Task: estimate the EAM (force field) result for TaMo<sub>3</sub> (Immm, orthorhombic) (+2% uniaxial strain along [001], other dimensions held).
Answer: E(ε) − E(0) 7.488 meV atom⁻¹ and σ<sub>uniaxial</sub> (tensile > 0) 7.314 GPa

Task: estimate the r²SCAN result for Cr<sub>3</sub>Ru<sub>7</sub> (C2/m, monoclinic).
Answer: V/N 13 Å³/atom

Q: What does HSE give for Mg<sub>2</sub>Pb<sub>2</sub>S<sub>2</sub>TeSe (Pm, monoclinic)?
A: The volumetric mass density is 4.813 g/cc, the average nearest-neighbor distance is 2.588 angstrom, the length of lattice vector a is 6.525 angstrom, the cell parameter along the b axis is 4.404 angstrom, the c lattice constant is 8.809 angstrom and the interaxial angle β in the conventional cell is 90.85 deg.

Task: estimate the HSEsol result for TaNb<sub>2</sub>Ni<sub>2</sub>Al<sub>7</sub> (Cm, monoclinic) (+3% uniaxial strain along [010]).
Answer: D(E) averaged from about 0.4 eV below to about 0.4 eV above E<sub>F</sub> 0.388 states/eV per atom

Task: estimate the GGA-PBEsol result for B3AsSb2 (Cm).
Answer: D(E) averaged from about 0.2 eV below to about 0.2 eV above E<sub>F</sub> 0.150 states/eV per atom

Task: estimate the HSE result for ZrCu<sub>2</sub>Sn (P6<sub>3</sub>/mmc, hexagonal) (-3.6% biaxial strain in the (0001) plane, other dimensions held).
Answer: D(E) averaged from about 0.2 eV below to about 0.2 eV above E<sub>F</sub> 0.101 states/eV per atom

Task: estimate the optB86b-vdW result for ZrAu4 (I4/m) (+1% biaxial strain in the (001) plane).
Answer: D(E) averaged from about 0.2 eV below to about 0.2 eV above E<sub>F</sub> 0.385 states/eV per atom

Task: estimate the r²SCAN result for WGe<sub>2</sub> (I4/mmm, tetragonal).
Answer: D(E) averaged from about 0.2 eV below to about 0.2 eV above E<sub>F</sub> 0.209 states/eV per atom and Fermi velocity averaged over the Fermi surface 4.665 10⁵ m/s

Task: estimate the r²SCAN result for Ce<sub>2</sub>AgAuSi<sub>2</sub> (P3m1, trigonal).
Answer: magnetic moment 0.3 μB/atom

Q: What does SCAN+rVV10 give for Ag<sub>7</sub>Cd (Fm-3m, cubic) (on the lattice of Ag7In)?
A: The D(E) averaged from about 0.2 eV below to about 0.2 eV above E<sub>F</sub> is 0.276 states/eV per atom.

Q: What does GGA-PBEsol give for Cu<sub>2</sub>Ge<sub>3</sub>Se<sub>5</sub> (R-3m, rhombohedral)?
A: The E<sub>form</sub> is -0.2 eV/atom.

Q: What does vdW-DF-cx give for Rh2Ni3 (I4/mmm) (remark: doubtful: it includes the strain energy of another functional's geometry)?
A: The E<sub>form</sub> is 0.1 eV/atom.